* In2Ga5N6Sb (space group R3m): DFT (PBEsol) (remark: without LO-TO splitting) ω_max(Γ) 720 cm⁻¹
* monoclinic In2Se (space group C2/m, #12), on the lattice of In2Te: DFT (PBEsol) (remark: without LO-TO splitting) ω_max(Γ) 120 cm⁻¹
* rhombohedral NbTiCN (space group R3m, #160), at 7.5 GPa: PET-OMat-S (machine-learned potential) (remark: without LO-TO splitting) ω_max(Γ) 654 cm⁻¹
* monoclinic Cd2Sn2S3Se (space group Cm, #8): r2SCAN meta-GGA (remark: without LO-TO splitting) ω_max(Γ) 278 cm⁻¹
* rhombohedral InB4NAs4 (space group R3m, #160): GFN1-xTB (tight binding) (remark: without LO-TO splitting) ω_max(Γ) 883 cm⁻¹
* NaLiAgSb (space group F-43m): DFT (PBEsol) (remark: without LO-TO splitting) ω_max(Γ) 267 cm⁻¹
* rhombohedral Al5AsSb4 (space group R3m, #160), at 6 GPa: HSEsol (remark: without LO-TO splitting) ω_max(Γ) 401 cm⁻¹
* orthorhombic VSi2 (space group Cmcm, #63), on the lattice of TiSi2: HSE06 hybrid DFT (remark: without LO-TO splitting) ω_max(Γ) 405 cm⁻¹
* InGaO3 (space group Cmc21), -1.5% uniaxial strain along [100]: rVV10 (remark: without LO-TO splitting) ω_max(Γ) 675 cm⁻¹
* rhombohedral In3Al4P7 (space group R3m, #160), +1.2% uniaxial strain along [1-100]: DFT (PBEsol) (remark: without LO-TO splitting) ω_max(Γ) 458 cm⁻¹
* tetragonal CuAgB2S4 (space group I-4, #82), +2.4% biaxial strain in the (100) plane: DFT-LDA (remark: without LO-TO splitting) ω_max(Γ) 647 cm⁻¹
* tetragonal NiTa7 (space group P4/mmm, #123): HSE06 hybrid DFT (remark: without LO-TO splitting) ω_max(Γ) 198 cm⁻¹